Calculated properties

Within DFT (r2SCAN), a Zn atom (bonded to 4 O; 3.96 Å from the defect) at an O vacancy holding one H (charge +1; as H on metal; the missing O was bonded to 2 In and 1 Zn; nearest metals In at 1.7 Å, In at 2.4 Å, Ga at 3.1 Å, Zn at 3.3 Å and In at 3.6 Å) in low-density non-crystalline InGaZnO₄ (mass density 4.75 g/cm³) (remark: not checked against measurements; a learned potential made the glass; without the cell's charged background, about 0.2 eV higher per unit of positive charge; with the core hole its sign may differ) is found to have an initial-state Zn 1s binding-energy shift (relative to its element's mean in the defect-free film) of 0.09 eV and an initial-state Zn 1s binding-energy shift (relative to the same atom without the defect) of 0.07 eV.

The reaction [C4H9S]* + Hf(NO3)4 → NO3* + [C4H9S]Hf(NO3)3 at a full inhibitor layer of butanethiol (bound by BuSH → C4H9S* + ½ H2; 5.7 per nm²), less one molecule per cell, on bare Ru(0001) (1.57 nm² cell, gas at 10 Pa) was studied in transition-state theory on rev-vdW-DF2//r2SCAN+rVV10 (remark: not checked against measurements; from a constrained structure, not a true saddle; the adsorbed precursor is ionized, so this holds only at about one per cell; the top may be a constrained point on the way into the layer; with estimated vibrations), where its log10 of the rate constant of the reaction from the adsorbed state in s⁻¹ (250 °C) equals 0.5.